Simulation summary

MnPaF6 [R-3] by r²SCAN+U → electron band mass 8.70 m0
TiVO4 [P21/c] by r²SCAN+U → electron band mass 1.30 m0
Na3U3TaN8 [R-3m] by DFT (r2SCAN) → electron band mass 20.00 m0
ordered In0.5Ga0.5AlS3 [C2/c] by DFT (r2SCAN) → electron band mass 0.37 m0
SrCd5Cl12 [C2/m] by r²SCAN+rVV10 → electron band mass 0.43 m0
C3H6KNO5 [P2_1/c] by r²SCAN+rVV10 → electron band mass 4.00 m0
FrYMnSe3 [Cmcm] by r²SCAN+rVV10 → electron band mass 2.30 m0
RbTlO2 [R-3m] by DFT (r2SCAN) → electron band mass 0.32 m0